When the (001) surface of KNO2 (P21/c) (16.8 Å film) is calculated with DFT-HSE06, the surface energy is 0.1 J m⁻².
When Ru substituting for Ga in InGaAl2P4 (Pmm2) (1 in 4) is calculated with DFT-HSE06, the calculated E_LUMO − E_HOMO is 0.660 eV, the total magnetization of the cell is 1 μ_B and the maximum spin magnetic moment on a single atom is 0.519 μ_B.
We ran DFT-r2SCAN on the (101) surface of SrNi4Sn2 (I4/mcm) (5.5 Å film) and found that its workfunction is 3.6 eV.
We ran DFT-PBEsol on MgLaPt4Al2(11-20) (R-3m) (10.7 Å slab) and found that its surface energy is 1.4 J m⁻².
We ran r2SCAN+D3(BJ) on a free-standing 2D crystal of Hf2STe3 (C2/m) (N = 2 layers) and found that its mean nearest-neighbour distance is 2.699 Å, its thickness excluding van der Waals radii is 10.87 Å and its average interlayer distance d is 7.031 Å.
We ran DFT-HSE06 on the (11-20) surface of Ru2CoCu (P-6m2) (3.9 Å film) and found that its near-Fermi-level density of states (DOS, window half-width ≈ 0.2 eV) is 0.338 states/eV per atom, its spin polarisation in the vicinity of the Fermi level is -11.71 % and its maximum spin magnetic moment on a single atom is 2.261 μ_B.
When the (001) surface of SrPtGe (P213) (6.6 Å film) is calculated with DFT-PBEsol, the near-Fermi-level density of states (DOS, window half-width ≈ 0.2 eV) is 0.512 states/eV per atom.
We ran HISS on the (10-10) surface of Y2NO (R-3m) (9.8 Å film) and found that its calculated band-gap energy is 0.0 eV.
We ran DFT-PBEsol on ScHfRuCo(110) (F-43m) (6.7 Å slab) and found that its workfunction is 4.3 eV.
When a (11-20) film of LaFe2Si (about 8 Å thick (on the ordered crystal's own axes), with Os for the outermost Fe) is calculated with DFT-PBEsol, the net magnetic moment μ is 0.4 μB/atom.
We ran DFT-PBEsol on a neutral Er vacancy in ErIr2Si2 (I4/mmm) (25-atom cell) (remark: doubtful) and found that its near-Fermi-level density of states (DOS, window half-width ≈ 0.4 eV) is 0.952 states/eV per atom.
We ran DFT-r2SCAN on a substitutional silver impurity at the lead site (site 2 of 3) in Pb3TiO5 (P21) (with 16.7% silver) and found that its total magnetization of the cell is 1 μ_B and its maximum spin magnetic moment on a single atom is 0.433 μ_B.
We ran r2SCAN+SOC on BaMg2Ag2Ga2(10-11) (R-3m) (3.9 Å slab) and found that its workfunction is 3.6 eV.
When Na2LaSbTeS3 (Pm) is calculated with DFT-r2SCAN (remark: doubtful: the cell and its end members may not have kept one structure), the ΔE_mix vs. P2/m Na2LaSbTe4 and P2/m Na2LaSbS4 is 2.728 meV atom⁻¹.
We ran BEEF-vdW on P substituting for S (next to 1 Cd and 3 Mg) in Mg2Cd3S3Se2 (Cm) (1 in 9) and found that its total magnetization of the cell is 1 μ_B and its maximum spin magnetic moment on a single atom is 0.280 μ_B.
When a neutral missing magnesium atom (site 1 of 4) in Mg9In2Al (P4/mmm) (simulation box of 48 atoms) is calculated with HSE12s, the near-Fermi-level density of states (DOS, window half-width ≈ 0.4 eV) is 0.372 states/eV per atom.
When a free-standing 2D crystal of lanthanum dibromide (R3m) (N = 2 layers) is calculated with BEEF-vdW, the workfunction is 4.3 eV.
When Fe4Ni(10-11) (R-3m) (4.2 Å slab) is calculated with DFT-PBEsol, the workfunction is 4.5 eV.
We ran PBEsol+DMFT on a neutral missing palladium atom (site 4 of 4) in Pd9Ni2Te (P4/mmm) (simulation box of 24 atoms) and found that its maximum long-time d-shell magnetic moment in the paramagnetic phase is 0.807 μ_B and its maximum equal-time d-shell moment is 1.056 μ_B.
We ran SOGGA on a substitutional tungsten impurity at the vanadium site (8-fold site) in V3Mn4Si (R-3m) (1 in every 12 substituted) and found that its near-Fermi-level density of states (DOS, window half-width ≈ 0.4 eV) is 0.628 states/eV per atom, its spin polarisation in the vicinity of the Fermi level is -21.68 %, its total magnetization of the cell is 2.876 μ_B and its maximum spin magnetic moment on a single atom is 0.443 μ_B.
We ran DFT-r2SCAN on a substitutional phosphorus impurity at the tin site in Nb2FePtSn2 (Fdd2) (1 in every 8 substituted) and found that its substitutional energy is 0.2 eV.
We ran DFT-PBEsol on a substitutional nickel impurity at the iron site (next to 8 Fe) in D03 Fe3Ga (Fm-3m) (1 in every 24 substituted) and found that its substitutional energy is 0.3 eV.
We ran DFT-HSE06 on Nb2WMo6(110) (C2/m) (8.4 Å slab) and found that its workfunction is 3.9 eV.
When Nb2W2Mo(110) (Fmm2) (9.1 Å slab) is calculated with DFT-PBEsol, the surface energy is 3.3 J m⁻².
When In3Ga2PSb4 (Imm2) is calculated with DFT-r2SCAN, the formation energy per atom is -0.2 eV/atom.
We ran DFT-PBEsol on GeSiC2 (Ama2) and found that its formation energy per atom is 0.8 eV/atom.
When CaMg5Al2 (C2/m) is calculated with HSE03, the calculated band-gap energy is 0.0 eV.
When Mg4SnS3Te2 (Cm) is calculated with DFT-PBEsol, the cell volume per atom is 22 Å³ per atom.
We ran r2SCAN+D3(BJ)-ATM on BaGa2Ge2 (I4/mmm) and found that its cell volume per atom is 23 Å³ per atom.
We ran DFT (LDA) on a free-standing 2D crystal of TlAsS2 (P-1) (1 monolayer) and found that its hole effective mass mh* harmonically averaged over directions is 3.719 m_e.
When the (110) surface of Ta3NbC (C2/m) (9.4 Å film) is calculated with DFT-HSE06 (remark: doubtful: it includes the strain energy of another functional's geometry), the surface energy is 3.4 J m⁻².
When MgCdSeTe (R3m) is calculated with DFT-r2SCAN, the formation energy per atom is -1.0 eV/atom.